Calculated properties

Q: What does LAK on r²SCAN geometries give for a Ga atom (bonded to 4 O at 1.81 to 1.88 Å) (the 2nd highest in coupling of 3 such) in amorphous Ga-Zn oxide (Ga:Zn = 5:1) (defect-free, quenched sample 5) (remark: such values missed their lab check; a learned potential made the glass)?
A: The C_Q(⁷¹Ga) is 16.8 MHz.

Task: estimate the HSE06 on r²SCAN geometries result for a Ga atom (with a share of the trapped electrons; neighbours O at 1.89, 1.90 and 1.90 Å; nearest metal In at 2.70 Å; 1.47 Å from the defect) at an O vacancy (charge 0; the missing O was bonded to 1 In and 2 Ga; nearest metals Ga at 1.5 Å, In at 1.5 Å, Ga at 2.5 Å, Ga at 3.3 Å and In at 3.4 Å) in amorphous ternary oxide containing indium and gallium in a mole ratio of 1 to 2 (remark: such values missed their lab check; a learned potential made the glass).
Answer: C_Q(⁷¹Ga) -16.0 MHz and quadrupolar asymmetry 0.57